Simulation summary

1. polar orthorhombic HfO$_{2}$ in Pca2$_{1}$, Zr–Ti defect pair (ZrHf–TiHf), charge -2, spin 1, about C1 symmetry, nucleus: O with 1 Zr at 2.04 Å and 2 Hf at 2.10 to 2.14 Å, 3.56 Å from the atom with the most spin: r2SCAN on HSE06 geometries (remark: the electron may be partly the host's own; in a test radical the isotropic part was over 25% off the all-electron value) isotropic ¹⁷O hyperfine coupling a -3.43 MHz, axial ¹⁷O hyperfine coupling b (A∥ = a + 2b) -0.74 MHz
2. hydroxylated monoclinic ZrO2(001), with 7.5 bridging OH per nm², band of the bend of OH bonded to Mo and two Zr (mixed with the bend of OH bonded to two Zr; the higher in wavenumber of 2 such; one mode per cell) at the reacting site after the step O-H* + MoO2Cl2 → O-MoO2Cl* + HCl, 1.1 nm² cell: rev-vdW-DF2 (remark: not checked against measurements; the product may have lower forms) infrared intensity (per cell, field normal to the surface) 36 km/mol
3. CHCNH$_{2}$ adsorbed on θ-CuAl$_{2}$(101) (Al/Cu-terminated): detailed balance with unit sticking on RPBE//rev-vdW-DF2 (remark: the same calculation in rev-vdW-DF2 missed its lab check on binding energies) log10 of the desorption rate constant in s⁻¹ (200 °C) -0.5, log10 of the desorption rate constant in s⁻¹ (300 °C) 2.7, log10 of the desorption rate constant in s⁻¹ (400 °C) 4.9
4. H-passivated Si$_{0.5}$Ge$_{0.5}$(100)-2×1 surface with one H atom per dimer atom, band of the symmetric C-H stretch of CH2 bonded to C and N (one mode per cell) at the reacting site after the step Si-H* + Hf(NEtMe)4 → Si-Hf(NEtMe)3* + HNEtMe, computational cell 1.2 nm² in area: rev-vdW-DF2 (remark: one random arrangement of the alloy; the product may have lower forms) mean length of the stretching bonds 1.113 Å
5. zinc-blende InP in F-43m, P on In's site next to Si on In's site, in its lowest form at each charge: DD-r2SCAN (remark: the pair may not be bound) lowest principal value of the elastic dipole (positive if it expands the crystal) (charge +3, Fermi level at the valence band top) -11.8 eV, middle principal value of the elastic dipole (positive if it expands the crystal) (charge +3, Fermi level at the valence band top) -11.0 eV, highest principal value of the elastic dipole (positive if it expands the crystal) (charge +3, Fermi level at the valence band top) -10.0 eV
6. α-cristobalite SiO$_{2}$(101) with a single-silanol density of 4.9 nm⁻², band of the antisymmetric C-H stretch of CH3 bonded to N (the lower in wavenumber of 2 such; 4 modes per cell) at the reacting site after the step O-SiMe3* + SiH(NMe2)3 → O-SiH(NMe2)2* + SiMe3(NMe2) (earlier: SiMe3(NMe2) binds at O-H and loses NMe2 as HNMe2), computational cell 1.6 nm² in area: rev-vdW-DF2 (remark: such values missed their lab check in r2SCAN+rVV10; the product may have lower forms) harmonic wavenumber (intensity-weighted mean) 2931 cm-1
7. Zn at the Σ5 (001) twist grain boundary in bcc Mo, substituting for Mo, 1.01 solute atoms per nm²: r2SCAN + Landauer transport (remark: this method missed its lab check on pure metals' clean boundaries; may not be converged) specific resistance added to the clean boundary's 0.030 fΩ m², specific resistance 1.14 fΩ m², mean electron reflection probability 58.5 %, Landauer conductance per area 0.5126 ×10¹⁵ S/m²
8. amorphous indium gallium oxide with an atomic In:Ga ratio of 1:1, O atom (bonded to 2 In and 2 Ga; 2.88 Å from the defect) at interstitial H (charge -1; as H on metal; nearest metals Ga at 1.6 Å, In at 2.0 Å, Ga at 2.7 Å, In at 2.7 Å and Ga at 3.3 Å): LAK on r2SCAN geometries (remark: such values missed their lab check; a learned potential made the glass; usually not the lowest form at this charge) quadrupole coupling C_Q of ¹⁷O -2.43 MHz
9. rutile GeO$_{2}$ in P4$_{2}$/mnm, H–As defect pair (H$_{i}$–As$_{Ge}$), +1 charge state, S = 1/2, symmetry close to C1: HSE06 (remark: this charge is never the stable one) net spin on all the As atoms 0.32 electrons, net spin on all the Ge atoms 0.05 electrons, net spin on all the H atoms 0.00 electrons, net spin on all the O atoms 0.63 electrons
10. amorphous In-Zn oxide (In:Zn = 5:1), O atom (neighbours Zn at 2.03 Å (which has 4 O), In at 2.15 Å (5 O), In at 2.28 Å (5 O), In at 2.32 Å (5 O); 2.6 Å from the defect) at an O vacancy (charge +2; the missing O was bonded to 4 In and 1 Zn; nearest metals Zn at 2.2 Å, In at 2.5 Å, In at 2.6 Å, In at 2.7 Å and In at 2.8 Å), 1 eV broadening, energy scale calibrated to ZnO's measured peak: r2SCAN with a full core hole (remark: not checked against measurements; a learned potential made the glass) peak cross-section of the O K-edge absorption (1st of 3 peaks) 1.05 Mb, peak cross-section of the O K-edge absorption (2nd of 3 peaks) 0.77 Mb, peak cross-section of the O K-edge absorption (3rd of 3 peaks) 0.43 Mb
11. amorphous InGaZnO$_{4}$, hydroxyl's O at interstitial H (charge +1): r2SCAN with half a core hole (remark: such values missed their lab check; a learned potential made the glass; some sites aren't minima in HSE06; some sites include a lasting rearrangement of the glass) shift of the onset of the O K-edge absorption (relative to the same atom without the defect, mean over the 9 sites where it's bonded to 1 In and 1 Ga) 1.97 eV, shift of the onset of the O K-edge absorption (relative to the same atom without the defect, mean over the 12 sites where it's bonded to 1 In and 2 Zn) 2.15 eV
12. CdTe in F$\bar{4}$3m, S_Te at the Te core of the 30° Shockley partial dislocation, 1/6⟨112⟩ Burgers vector, ⟨110⟩ line direction, (111) glide plane, lowest-energy core among those tried, defects 18.5 Å apart along the line: r2SCAN distance from S to its nearest atom (at the core, charge 0) 2.49 Å, Löwdin charge of S (at the core, charge 0) -1.07 e, distance of its best site from the core's centre (charge 0) 2.2 Å, excess Voronoi volume of its best site in the clean core (charge 0) 4.8 %
13. gaseous PH2(NEt2), name: (diethylamino)phosphine: binary-encounter-Bethe (BEB) theory on G0W0 levels//ωB97X-D3(BJ) (remark: not checked against measurements) total electron-impact ionization cross section at 10 eV 0.264 Å², total electron-impact ionization cross section at 12 eV 0.966 Å², total electron-impact ionization cross section at 15 eV 2.87 Å², total electron-impact ionization cross section at 20 eV 7.10 Å², total electron-impact ionization cross section at 30 eV 13.2 Å², total electron-impact ionization cross section at 50 eV 17.9 Å²
14. GaN(10$\bar{1}$0) with each topmost Ga capped by one OH and each topmost N by one H, etch step *NH + HF(g) → F (on 1 Ga) + *NH-H (HF splitting its H-F bond), simulation box with 0.99 nm² in-plane area: transition-state theory on HSE06-D3(BJ)//r2SCAN+rVV10 (remark: not checked against measurements) log10 of the rate of crossing the barrier in s⁻¹ (from the gas at 1 Torr, per free site, 250 °C) -8.6, log10 of the rate of crossing the barrier in s⁻¹ (from the gas at 1 Torr, per free site, 600 °C) -4.2, log10 of the rate constant of crossing the barrier in s⁻¹ (from the adsorbed state, 25 °C) -19.2, log10 of the rate constant of crossing the barrier in s⁻¹ (from the adsorbed state, 250 °C) -5.5, log10 of the rate constant of crossing the barrier in s⁻¹ (from the adsorbed state, 600 °C) 1.8
15. bare TiO$_{2}$ anatase (101) surface, surface Ti atom (bonded to 5 O, and to O of the adsorbate; 0.7 Å below the adsorbate-free surface's top heavy atom) beside intact adsorbed H2O2, surface concentration Γ = 0.86 nm⁻²: PBEsol ΔSCF on r2SCAN+rVV10 geometries (remark: less sure for a transition metal in a compound) core-level Ti 2p3/2 binding-energy shift (relative to the substrate's own line) 0.01 eV
16. AlN in P6$_{3}$mc, recoil event initiated on the aluminum sublattice, wurtzite phase, 106 eV PKA bonded to 4 N, 192 atoms, T = 0 K, launched ~3° off [0001] and 3° off the vector to a bonded neighbor, aimed to miss the N atom 1.9 Å ahead by 0.1 Å, one MD run: r2SCAN molecular dynamics potential energy over the perfect crystal's (at 405.05 fs) 34.78 eV, potential energy over the perfect crystal's (at 608.88 fs) 26.93 eV
17. (2×2)-O/Ir(111), 0.25 ML in fcc hollow sites, band of the bend of OH bonded to two Ir (mixed with the bend of CH bonded to two C and Ru; the higher in wavenumber of 2 such; one mode per cell) at the reacting site after the step RuCp2 → C10H9Ru* + H* (RuCp2 dissociates at a C-H bond of a ring), computational cell 1.0 nm² in area: rev-vdW-DF2 (remark: such values missed their lab check in r2SCAN+rVV10; the product may have lower forms) harmonic wavenumber 850 cm-1
18. homogeneous gas reaction in which Co(CH$_{2}$CHCH$_{2}$)(CO)$_{3}$ and AlI$_{3}$ swap ligands to yield CoI(CO)$_{3}$ and Al(CH$_{2}$CHCH$_{2}$)I$_{2}$: ωB97X-D3(BJ) reaction entropy at 298 K and 1 bar 60.0 J/(mol K), zero-point contribution to the reaction enthalpy -10.9 kJ/mol
19. interstitial nitrogen near the interface of SiO$_{2}$ on Si$_{3}$N$_{4}$, z = 1.2 Å into a-SiO$_{2}$ (z = 0 at interface 1), nearest bonded atoms 1 N at q = +3 and 3 Si at q = -3, ε$_{F}$ = ε$_{VBM}$ of a-Si$_{3}$N$_{4}$, μ set by molecular N$_{2}$: HISS (remark: one site in one model; includes a wider rearrangement of the stack; the defect moves or rebonds away from this site; not checked against measurements) formation energy (charge -2) 9.13 eV
20. interstitial hydrogen near the HfO$_{2}$/Si(001) heterointerface, 0.2 Å into the Si from interface 1, the upper (001) face of Si against HfO2, bonded to 1 O at charge +1, bonded to 2 Hf at charge -1: HSE06 (remark: one site in one model; one charge is only metastable; its rebonding leaves an atom further out short of a bond; its depth differs with its charge; this method missed its lab check; includes rebonding) mass-weighted displacement ΔQ between the charge states (+1/0) 10.7 amu^½ Å
21. Ni at the Ru(0001)/TiN(001) coincidence interface, ground-state solute site, one solute per 1.01 nm² of interface, lattice-matched at 16:11 surface cells with a 4.3° twist, TiN strained by 3.1% and -0.2%: r2SCAN (remark: an idealized interface, with no sites tried inside the TiN) shortest Ni-Ti distance from the solute 2.37 Å, shortest Ni-Ru distance from the solute 2.46 Å, shortest Ni-N distance from the solute 3.20 Å, Bader charge of the Ni solute -0.27 e, Hirshfeld magnetic moment of the Ni solute 0.00 μB, Voronoi volume of the Ni solute 12.8 Å³
22. clean Pt(111), reaction WCl4* → WCl3* + Cl* (further dissociation; following WCl5 → WCl4* + Cl*; the grafted W is bonded to three Pt of the surface), slab model with a 1.07 nm² lateral cell: transition-state theory on RPBE//r2SCAN+rVV10 (remark: not checked against measurements; its electronic state is in doubt) log10 of the rate constant of crossing the barrier in s⁻¹ (100 °C) 11.7, log10 of the rate constant of crossing the barrier in s⁻¹ (200 °C) 11.8, log10 of the rate constant of crossing the barrier in s⁻¹ (300 °C) 12.0, log10 of the rate constant of crossing the barrier in s⁻¹ (400 °C) 12.1
23. a-Ti$_{30}$Si$_{45}$C$_{25}$, static configuration from a melt quench: LDA + Kubo-Greenwood on PBEsol geometries (remark: the same calculation in r2SCAN missed its lab check on glasses; glasses richer in Si come out far too low; some light atoms bonded to each other; not fully relaxed; a learned potential made the glass) residual resistivity 188 μΩ cm
24. polar orthorhombic (space group No. 29) ZrO$_{2}$ with Sr on 3.12% of cation sites, compensating V_O on 1.56% and uncompensated V_O on 1.56% of O sites, cell and ions relaxed to zero stress, single Zr$_{31}$SrO$_{62}$ SQS cell, single-domain state, 1 along the long axis, 3 along P measured from the fluorite phase: PBEsol (remark: not checked against measurements) elastic constant C11 343 GPa, elastic constant C22 345 GPa, elastic constant C33 340 GPa, elastic constant C23 117 GPa, elastic constant C13 111 GPa, elastic constant C12 139 GPa
25. amorphous gallium zinc oxide with an atomic Ga:Zn ratio of 5:1, O atom (neighbours Ga at 1.80 Å (which has 4 O), Ga at 1.83 Å (4 O); 2.47 Å from the defect) at interstitial H (charge -1; as H on metal; nearest metals Ga at 1.6 Å, Ga at 1.6 Å, Ga at 2.9 Å, Ga at 3.0 Å and Ga at 3.3 Å): r2SCAN (remark: such values missed their lab check; a learned potential made the glass; usually not the lowest form at this charge; the sign means little, as η is near 1) quadrupole coupling C_Q of ¹⁷O 4.96 MHz, field-gradient asymmetry η 1
26. β-Si$_{3}$N$_{4}$(0001) (NH$_{2}$: 6.0/nm², NH: 6.0/nm²), reaction N-H* + N-Ta(NMe2)4* → (N)2Ta(NMe2)3* + HNMe2 (later ligand exchange; following N-H* + Ta(NMe2)5 → N-Ta(NMe2)4* + HNMe2; the grafted Ta is bonded to one NH of the surface), simulation box cross-sectional area: 1.50 nm2: r2SCAN+rVV10 (remark: may be largely strain) length of the new Ta-N bond in the product 2.11 Å
27. an adlayer of cod on Al/Cu-terminated η2-CuAl(001) (axes b < c < a), 1.23 nm² cell, cod: 1,5-cyclooctadiene: optB88-vdW//rev-vdW-DF2 (remark: not checked against measurements; the surface itself rearranges) mean adsorption energy per adsorbate (negative if bound) (3.2 per nm²) -1.22 eV
28. NiSi in Pnma, defect complex of Ga_Si with off-centre O_Ni, MnP-type, 96-site supercell, pair separation 3.63 Å, lattice-site separation 4.09 Å, no common host neighbors, O coordinated by 3 Si: PBEsol on rescaled r2SCAN geometries (remark: not checked against measurements; may include binding to the vacancy beside O) binding energy (positive if they attract) -0.005 eV
29. P21/c monoclinic phase of ZrO$_{2}$ with Sc dopants on 3.12% of cation sites and V co-dopants on 3.12%, 0 GPa, Zr$_{30}$ScVO$_{64}$ quasirandom supercell, single configuration: HSE06 on r2SCAN+rVV10 geometries (remark: not checked against measurements) calculated band gap (counting any defect levels) 3.16 eV
30. 2H-WSe$_{2}$ (space group P63/mmc) with Cl replacing 1.56% of the Se atoms (5.0×10²⁰ cm⁻³), layered bulk, neutral dopants in a periodic supercell, undoped r2SCAN+rVV10 lattice parameters, without SOC: r2SCAN on r2SCAN+rVV10 geometries (remark: the same calculation in HSE06 missed its lab check) calculated change in the band gap (undoped host with as many electrons in jellium) -0.002 eV, optical effective mass (undoped host with as many electrons in jellium) 0.561 m_e, unscreened plasma energy (undoped host with as many electrons in jellium) 1.11 eV
31. amorphous In-Ga-Zn oxide (In:Ga:Zn = 2:1:3), Zn atom (bonded to 4 O; 3.48 Å from the defect) at an O vacancy (charge +2; the missing O was bonded to 2 In and 2 Zn; nearest metals In at 2.4 Å, In at 2.4 Å, Zn at 2.6 Å, Zn at 3.4 Å and Zn at 3.5 Å): LAK on r2SCAN geometries (remark: such values missed their lab check; a learned potential made the glass) quadrupole coupling C_Q of ⁶⁷Zn 27.9 MHz
32. bare W(110) following sulfur adsorption, 3.5 × 10¹⁴ cm⁻² S added, reaction 1/2 S2(g) → S(surface), periodic surface cell, 0.85 nm² in area: RPBE//r2SCAN+rVV10 (remark: r2SCAN+rVV10 missed its lab check) mean reaction energy (from zero up to this coverage) -3.45 eV, mean reaction energy (from 1.2 per nm² up to this coverage) -3.50 eV